- substitutional Rh on one Si site 6.1 Å below the Si-terminated CoSi$_{2}$(111) surface: r²SCAN+rVV10 on rescaled rev-vdW-DF2 geometries (remark: the same calculation in rev-vdW-DF2 missed its lab check on pure metals; the thin clean slab is slightly more stable with its upper planes slid) Rh_Si defect formation energy with chemical potentials from solid Rh and solid Si 0.40 eV
- amorphous InGaZnO$_{4}$ with a low mass density of 5.53 g cm⁻³, Ga atom (bonded to 4 O at 1.80 to 1.93 Å), defect-free, quenched sample 7: r²SCAN with semicore states (remark: such values missed their lab check; a learned potential made the glass) ⁷¹Ga quadrupolar coupling constant C_Q 18.2 MHz